BaC2O4 (P-1) by r2SCAN meta-GGA -> EFG V_zz (Ba) 9.48 ×10²¹ V/m², Ba quadrupolar asymmetry parameter η_Q 0.43, Ba quadrupolar coupling magnitude 54.1 MHz, highest Ba NQR frequency 27.9 MHz